DFT results

[r²SCAN+rVV10] free-standing cubic (P-43m) ZrO2(111) slab with 5 cation layers, at -1.5% biaxial strain, bare, held to its symmetry (remark: not checked against measurements; keeps its phase only while its symmetry is held): mean cation Bader charge in cation layer 1 (counted from the polarization's positive face) = 2.68 e, mean cation Bader charge in cation layer 2 (counted from the polarization's positive face) = 2.70 e, mean cation Bader charge in cation layer 3 (counted from the polarization's positive face) = 2.70 e, mean cation Bader charge in cation layer 4 (counted from the polarization's positive face) = 2.70 e, mean cation Bader charge in cation layer 5 (counted from the polarization's positive face) = 2.68 e
[HSE06] α-quartz SiO2, P_O, charge 0, spin 1/2, about C1 symmetry, nucleus: O with 2 Si at 1.61 to 1.62 Å, 3.35 Å from the atom with the most spin: net p spin on the atom (in its PAW sphere) = 0.007 electrons
[ωB97M-V//ωB97X-D3(BJ)] gaseous TiF⁺, cation of: titanium monofluoride: ground-state spin multiplicity = 3
[r²SCAN+rVV10] slab model of the monoclinic Hf0.5Zr0.5O2 (-111) surface (P21/c, free-standing, 6 cation layers), Hf and Zr in alternate planes, bare, doped with 2 La for Hf and 1 O vacancy per 44 Å² cell, dopants in the second cation layer (remark: not checked against measurements; includes a move of the O vacancy to the surface): mean effective coordination number of La = 7.15, mean bond length of La = 2.403 Å, mean Bader charge of La = 2.13 e, shortest distance from La to La = 3.63 Å, shortest distance from La to O vacancy = 4.65 Å, mean change in the bond vectors far from the dopants = 0.04 Å